First-principles data

crystal  space group  theory  remark  energy of mixing from Cr2B and V2B in the I4/mcm structure [meV/atom]
V₃CrB₂  Fmm2  DFT-PBEsol  doubtful: the cell and its end members may not have kept one structure  -3.639